First-principles data

[r²SCAN] hexagonal BaMg2Pt3 (P6/mmm, No. 191): plasma frequency = 4.92 eV, rms Fermi velocity = 6.99 ×10⁵ m/s, resistivity times mean free path = 14.9 ×10⁻¹⁶ Ω m², lowest plasma frequency = 3.89 eV, highest plasma frequency = 6.51 eV, resistivity times mean free path along best axis = 9.60 ×10⁻¹⁶ Ω m²
[r²SCAN] Sc2Mg3Al2 (Cmmm): states at the Fermi level per eV per atom of its element (Sc 3d) = 0.85, states at the Fermi level per eV per atom of its element (Al 3p) = 0.19
[r²SCAN+U] orthorhombic Cs4Ni3F10 (Cmce, No. 64): calculated least direct gap = 5.12 eV
[r²SCAN] FeNi9Ge2 (P4/mmm): electrons per atom (filled shells, Ge 4p) = 3.1, band centre from the Fermi level (filled shells, Ge 4p) = -4.98 eV
[r²SCAN] orthorhombic ThRuH3 (Cmcm, No. 63): volume = 11.1 Å³ per atom
[r²SCAN] cubic AgNi2S4 (Fd-3m, No. 227): site moments (Ni) = 0.51 μB
[r²SCAN] Co2NiInN (P4/mmm): interband ε2 (3 eV) = 12, interband ε2 (5 eV) = 15
[r²SCAN+rVV10] trigonal RbKSn2As2 (P3m1, No. 156): electrons per atom (filled shells, Sn 5p) = 2.5, band centre from the valence band top (filled shells, Sn 5p) = -2.76 eV, electrons per atom (filled shells, As 4s) = 1.7, band centre from the valence band top (filled shells, As 4s) = -10.57 eV, electrons per atom (filled shells, As 4p) = 3.8, band centre from the valence band top (filled shells, As 4p) = -2.58 eV
[r²SCAN] tetragonal Sc3PdAu2 (P4/mmm, No. 123): energy of formation = -0.87 eV per atom
[r²SCAN] Ag3Sn (Imm2): electrons per atom (filled shells, Ag 4d) = 9.8, band centre from the Fermi level (filled shells, Ag 4d) = -5.05 eV, electrons per atom (filled shells, Sn 5s) = 1.6, band centre from the Fermi level (filled shells, Sn 5s) = -7.48 eV, electrons per atom (filled shells, Sn 5p) = 3.1, band centre from the Fermi level (filled shells, Sn 5p) = -3.61 eV
[r²SCAN] CaLa2YRu (P4/mmm): interband ε2 (0.5 eV) = 69, interband ε2 (0.75 eV) = 43, interband ε2 (1 eV) = 28, interband ε2 (1.25 eV) = 26, interband ε2 (1.5 eV) = 21, interband ε2 (2 eV) = 14
[r²SCAN] monoclinic Zr2Ta4Al3C3 (C2/c, No. 15): mean Bader charge (Zr) = 1.58 e, mean Bader charge (Ta) = 1.01 e, mean Bader charge (Al) = -0.39 e, mean Bader charge (C) = -2.00 e